Calculated properties

* BaSr<sub>2</sub>AlO<sub>4</sub>F (I4/mcm): r²SCAN shifted to the HSE06 gap direct-transition absorption onset at α = 1 × 10⁴ cm⁻¹ 6.64 eV, calculated absorption onset energy minus bandgap 0.52 eV, direct-transition absorption onset at α = 10 × 10⁴ cm⁻¹ 7.10 eV, absorption coefficient at 589 nm from direct transitions 0.00 per μm, photovoltaic efficiency limit of a 0.5 μm film from direct optical transitions 0.0 %
* La3ONSe2 (C2/m): r²SCAN shifted to the HSE06 gap direct-transition absorption onset at α = 1 × 10⁴ cm⁻¹ 3.01 eV, calculated absorption onset energy minus bandgap 0.32 eV, direct-transition absorption onset at α = 10 × 10⁴ cm⁻¹ 3.48 eV, absorption coefficient at 589 nm from direct transitions 0.00 per μm, photovoltaic efficiency limit of a 0.5 μm film from direct optical transitions 4.0 %